Simulation summary

According to r2SCAN+rVV10, the reaction N-AlEt2* + N2H4 → N-AlEt(NHNH2)* + C2H6 (co-reactant's ligand exchange; following N-H* + AlEt3 → N-AlEt2* + C2H6; the grafted Al is bonded to one N and two NH2 of the surface) on β-Si3N4(0001) functionalized with 6.0 NH2 and 6.0 NH per square nanometer (computational cell spanning 1.50 nm^2) has a length of the newly formed Al–N bond in the product of 1.87 Å.